With vdW-DF-C09, we obtain for PtTiTe4 (P2/m, #10) (remark: doubtful: it includes the strain energy of another functional's geometry) a ΔH_f of -0.39 eV per atom.
Calculations on YbPt5 (P6/mmm) (+2.4% uniaxial strain along [0001]) with r²SCAN yield an a-axis length of 5.282 Å, a lattice parameter c of 4.497 Å, a density ρ of 17.55 g cm⁻³, an average distance from each atom to its closest neighbor of 2.734 Å, a shortest Pt–neighbor distance in the first coordination shell of 2.641 Å and a maximum first-shell bond length around platinum of 2.717 Å.
With r²SCAN, we obtain for BiSbSe3 (Cm) an energy relative to the ordered P21/m structure of -2.920 meV per atom.
Calculations on NbTaIn2O8 (P2, #3) (biaxial ε_∥ = -2.4%, (010) plane) with GGA-PBEsol yield a calculated E_g (direct) of 3.612 eV.
With HSE06, we obtain for GaInO3 (P61, #169) (-2% strain applied along the [0001] axis) a mean transverse strain ε_trans of 0.786 %.
Calculations on BaNiPdP4 (I-4m2) (-0.5% uniaxial strain along [100]) with SevenNet-l3i5 (machine-learned potential) yield an E_strain of 0.141 meV per atom and a uniaxial stress σ (positive in tension) of -0.481 GPa.
Calculations on In3Ta2 (P4/m, #83) with MN15-L yield a density of states N(E) averaged over approximately E_F ± 0.2 eV of 0.567 states/eV per atom.
With r²SCAN, we obtain for ZrFe2Sb (P63/mmc) (remark: not the ground state) a density ρ of 7.957 g cm⁻³, an average distance from each atom to its closest neighbor of 2.582 Å, an a-axis length of 4.401 Å, a lattice parameter c of 8.080 Å and an average nearest-neighbor distance at the 11-coordinate Fe site of 2.794 Å.
With PET-OMAD-S (machine-learned potential), we obtain for TaZr5Si4 (P4/m, #83) (biaxial ε_∥ = -1.2%, (001) plane) an E_strain of 3.733 meV per atom and an average of the two in-plane principal stresses (tension taken as positive) of -2.861 GPa.
With GGA-PBEsol, we obtain for BiCd2SbO6 (R-3, #148) a calculated bandgap energy of 1.63 eV.
Calculations on HfZr3VO10 (R3m) with r²SCAN yield a density of states N(E) averaged over approximately E_F ± 0.4 eV of 0.153 states/eV per atom, a spin polarization near the Fermi level of 99.87 % and a largest on-site spin moment of 1.131 Bohr magnetons.
With SevenNet-l3i5 (machine-learned potential), we obtain for Nb3Cr (P63/mmc) a Voigt–Reuss–Hill shear modulus of 39.51 GPa, an aggregate Young's modulus Y (VRH) of 111.3 GPa, a Poisson's ratio (Voigt–Reuss–Hill average) of 0.408, a polycrystalline longitudinal sound velocity of 5.623 km/s, a shear sound speed (polycrystalline) of 2.215 km/s and a Debye temperature (elastic) of 290.4 K.
With PET-OMat-S (machine-learned potential), we obtain for NbCo3Zn2 (P4/mmm) a c44 of 77.38 GPa and a Poisson's ratio (Voigt–Reuss–Hill average) of 0.348.
With HSE06, we obtain for Zn6NbHf (P4/mmm, #123) a density of states N(E) averaged over approximately E_F ± 0.2 eV of 0.392 states/eV per atom.
With HLE16, we obtain for In2Al3AuSe8 (P-4, #81) a m_e* of 0.30 mₑ.
With GGA-PBEsol, we obtain for Al2GaPdIr2Ta3 (Amm2, #38) a power reflection coefficient at 589 nm of 51.01 %, a n(589 nm) of 3.861, an extinction coefficient k at 589 nm of 2.809, a n(193 nm) of 1.543 and an extinction coefficient k at 193 nm of 2.444.
Calculations on CH7Al3O (P-1, #2) (in the CH7Ga3O lattice) with rVV10 yield a m_e* of 1.49 mₑ.
Calculations on RuNb3 (Pm-3n, #223) (+1% strain applied along the [111] axis) with PET-OMAD-S (machine-learned potential) yield an E_strain of 0.831 meV per atom and a uniaxial stress σ (positive in tension) of 1.594 GPa.
Calculations on CdPb4Te5 (C2/m, #12) (P = 6 GPa) with r²SCANh yield a calculated E_g (direct) of 1.428 eV.
Calculations on Sc2CoNiZn2 (Pmna) with r²SCAN yield a density ρ of 6.347 g cm⁻³, an average distance from each atom to its closest neighbor of 2.593 Å, an a-axis length of 5.005 Å, a cell length b of 5.143 Å and a lattice parameter c of 6.876 Å.
Calculations on CuAg (P21/m, #11) with GGA-PBEsol yield a volume per atom of 14.1 Å³/atom.
Calculations on In3Zr2Hf3 (Immm, #71) with MACE-MPA-0 (machine-learned potential) yield a volume per atom of 21.9 Å³/atom.
With r²SCAN, we obtain for CoAu3In4 (P-3m1) a density ρ of 10.98 g cm⁻³, an average distance from each atom to its closest neighbor of 2.677 Å, an a-axis length of 4.250 Å, a lattice parameter c of 10.72 Å and an average distance from the In site to its first coordination shell of 2.882 Å.
Calculations on In4SSe5 (C2/m, #12) with HSE06 (remark: doubtful) yield a calculated bandgap energy of 0.32 eV.